## LiFePb<sub>2</sub>O<sub>6</sub> in C2/c, (001) slab, 8.5 Å thin film
DFT (PBEsol) results
remark: not the ground state
computed electronic band gap: 0.00 eV

## NaICl2 in R-3m, Te substituting for I, 1 in 7
DFT (r2SCAN) results
computed widest gap in the density of states around E<sub>F</sub>: 0.579 eV
computed HOMO-LUMO gap: 0.000 eV

## Pb3Sn2S3Se2 in Cm, I substituting for Se (next to 6 Pb), 1 in 6
MACE-MPA-0 (machine-learned potential) results
substitutional energy: 0.21 eV

## α-quartz GeO<sub>2</sub> in P3<sub>1</sub>21, vanadium-on-Ge substitution, 1 in every 9 substituted
mBEEF results
remark: doubtful: it includes the strain energy of another functional's geometry
substitutional energy: -1.60 eV

## Y<sub>8</sub>FeSb<sub>3</sub>Te<sub>2</sub>Se<sub>2</sub> in C2/m
SevenNet-l3i5 (machine-learned potential) results
Hill shear modulus: 24.13 GPa
Hill-averaged Young's modulus: 63.08 GPa
highest zone-center phonon frequency of the computed cell: 173.4 cm^-1
mixing enthalpy with respect to R-3m Y<sub>8</sub>FeSb<sub>3</sub>Te<sub>4</sub> and R-3m Y<sub>8</sub>FeSb<sub>3</sub>Se<sub>4</sub>: -14.76 meV per atom
isotropic Poisson ratio (VRH): 0.307
longitudinal wave speed c<sub>L</sub> in a polycrystal: 3.906 km s⁻¹

## InGa<sub>3</sub>Al<sub>2</sub>N<sub>6</sub> in P3m1, point defect Cd<sub>Ga</sub> (site 1 of 3), 1 in every 12 substituted
DFT (r2SCAN) results
substitutional energy: 3.74 eV

## Zr6GaAl in P-6m2, neutral Zr vacancy (site 2 of 2), 24-atom cell
r2SCAN+SOC results
near-Fermi-level density of states (DOS, window half-width ≈ 0.4 eV): 0.889 states/eV per atom

## FeSi<sub>2</sub> in Cmce
hybrid DFT (HSE06) results
computed widest gap in the density of states around E<sub>F</sub>: 1.650 eV
computed HOMO-LUMO gap: 1.650 eV
expt.: band gap 0.85 eV (β, direct, approximate)

## La<sub>3</sub>IrIn<sub>3</sub>Sn<sub>2</sub> in P-62m
DFT (PBEsol) results
E<sub>form</sub>: -0.72 eV atom⁻¹

## Mn<sub>8</sub>Co<sub>4</sub>SiGe<sub>3</sub> in P-43m
DFT (PBEsol) results
volume per atom: 11.1 Å³ per atom

## W<sub>2</sub>Mo in C2/m
vdW-DF-C09 results
near-Fermi-level density of states (DOS, window half-width ≈ 0.4 eV): 0.527 states/eV per atom

## Ti<sub>6</sub>AuGa<sub>5</sub> in Immm, (001) slab, 17.7 Å thin film
DFT (r2SCAN) results
E<sub>vac</sub> − E<sub>F</sub>: 4.15 eV